HfZr2NbZn8 (Cm), neutral Hf-on-Zn antisite (site 3 of 4), 36-atom cell by vdW-DF3-opt2 => D(E) averaged from about 0.4 eV below to about 0.4 eV above E_F 0.863 states/eV per atom
PdCr2Te4 (I41/amd), Pb substituting for Cr, 1 in 8 by r²SCAN => D(E) averaged from about 0.4 eV below to about 0.4 eV above E_F 0.499 states/eV per atom, near-E_F spin polarization 0.76 %, net μ_spin per cell 18.94 μ_B, largest local spin magnetic moment μ_spin 3.224 μ_B
Mo3VS6Se2 (Cm), neutral Se monovacancy (site 2 of 2), 24-atom cell by rVV10 => D(E) averaged from about 0.4 eV below to about 0.4 eV above E_F 0.406 states/eV per atom
ScTiIr (P31m) by HSE06 => D(E) averaged from about 0.4 eV below to about 0.4 eV above E_F 0.752 states/eV per atom
NbSe2 (P-6m2), substitutional La impurity at the Nb site (site 1 of 3), 1 in 12 by r²SCAN+D3(BJ) => D(E) averaged from about 0.4 eV below to about 0.4 eV above E_F 0.690 states/eV per atom
Pd5Ag2 (C2/c), substitutional Pb impurity at the Ag site, 12.5% Pb by PBEsol => D(E) averaged from about 0.4 eV below to about 0.4 eV above E_F 1.217 states/eV per atom
Nb2WSi6 (C222) by r²SCAN => D(E) averaged from about 0.4 eV below to about 0.4 eV above E_F 0.281 states/eV per atom, VRH shear modulus G 160.0 GPa, VRH Young's modulus 378.7 GPa, ν_H 0.184, polycrystalline longitudinal sound velocity 7.664 km/s, transverse wave speed c_T in a polycrystalline solid 4.770 km/s
Ru2FeAl (R-3m), substitutional Ir impurity at the Ru site, 1 in 16 by HSE06 => D(E) averaged from about 0.4 eV below to about 0.4 eV above E_F 0.389 states/eV per atom, near-E_F spin polarization -1.11 %, net μ_spin per cell 0.110 μ_B, largest local spin magnetic moment μ_spin 3.532 μ_B
ordered Si4Sn0.5Ge0.5C3 (Pm) by PBEsol => D(E) averaged from about 0.4 eV below to about 0.4 eV above E_F 0.145 states/eV per atom
La13Zn2 (P-1), Au substituting for Zn, 1 in 4 by PBEsol => D(E) averaged from about 0.4 eV below to about 0.4 eV above E_F 1.370 states/eV per atom
SrNi2Zn3 (P6/mmm), substitutional Co impurity at the Ni site, 1 in 12 by HSE06 => D(E) averaged from about 0.4 eV below to about 0.4 eV above E_F 0.393 states/eV per atom
ordered Hf0.75Zr0.25N (P-6m2), substitutional S impurity at the N site (next to 6 Hf), 1 in 16 by LDA => D(E) averaged from about 0.4 eV below to about 0.4 eV above E_F 0.265 states/eV per atom
Au4Ag (C2/m) by r²SCAN+D3(BJ) => D(E) averaged from about 0.4 eV below to about 0.4 eV above E_F 0.256 states/eV per atom
K2NbRuO6 (Fm-3m), neutral H interstitial, 40-atom cell by AM05 => D(E) averaged from about 0.4 eV below to about 0.4 eV above E_F 0.470 states/eV per atom
YMn4Al8 (I4/mmm), neutral Y antisite on the Al site (12-fold site), 26-atom cell by r²SCAN+rVV10 => D(E) averaged from about 0.4 eV below to about 0.4 eV above E_F 0.617 states/eV per atom
Hf3W2Ti3Si8 (Pm), Ga substituting for Si (site 8 of 8), 1 in 16 by PBEsol (remark: doubtful: the cells may differ in a second way, such as a distortion that only some of them made, so their differences needn't come from the stated change) => D(E) averaged from about 0.4 eV below to about 0.4 eV above E_F 0.467 states/eV per atom
Sr2Pt4Zn3In (P-4m2), neutral Sr monovacancy, 30-atom cell by PBEsol => D(E) averaged from about 0.4 eV below to about 0.4 eV above E_F 0.328 states/eV per atom
In6AsSb5 (Amm2) by r²SCAN (remark: doubtful: it relaxed to a cell whose proportions differ from the given one's by over 8%) => D(E) averaged from about 0.4 eV below to about 0.4 eV above E_F 0.382 states/eV per atom
L12 PdCu3, substitutional Sb impurity at the Pd site, 1 in 8 by HSE12s => D(E) averaged from about 0.4 eV below to about 0.4 eV above E_F 0.206 states/eV per atom
Ta5NbC3 (P3m1), Mo substituting for Ta (site 4 of 5), 1 in 20 by r²SCAN+SOC => D(E) averaged from about 0.4 eV below to about 0.4 eV above E_F 0.267 states/eV per atom
Ti2PdN (R-3m), neutral Pd monovacancy, 28-atom cell by r²SCAN+SOC (remark: doubtful: the average over energy may be far from the value at the Fermi level itself, and can even change the other way) => D(E) averaged from about 0.4 eV below to about 0.4 eV above E_F 0.659 states/eV per atom
Sr3Au4Al2 (C2/m) by AM05 => D(E) averaged from about 0.4 eV below to about 0.4 eV above E_F 0.535 states/eV per atom
TiAu2 (I4/mmm) by BEEF-vdW => D(E) averaged from about 0.4 eV below to about 0.4 eV above E_F 0.666 states/eV per atom, near-E_F spin polarization 29.71 %, largest local spin magnetic moment μ_spin 0.342 μ_B
V2WRh (P4/mmm), substitutional Ru impurity at the Rh site, 1 in 8 by PBEsol => D(E) averaged from about 0.4 eV below to about 0.4 eV above E_F 1.023 states/eV per atom